First-principles data

crystal	system	functional	remark	R(Cl-H) in the transition-state geometry, new bond [Å]	TS bond length of the Si–Cl bond that is cleaved [Å]	TS bond length of the N–H bond that is cleaved [Å]	lower bound on the size of the imaginary frequency along the reaction coordinate at the TS [cm⁻¹]
H-covered GaN(0001)-2×2 with N adatoms	reaction SiH2Cl2(g) + H* → SiH2Cl* + HCl(g) (exchange with a surface group; the molecule's Cl atom bonds to the surface group's H atom, and the rest of the molecule stays on the surface) at a surface N adatom, 1.05 nm² cell	r²SCAN+rVV10	the saddle covers only a later part of the step; the saddle may be that of another motion	1.30	3.76	2.52	255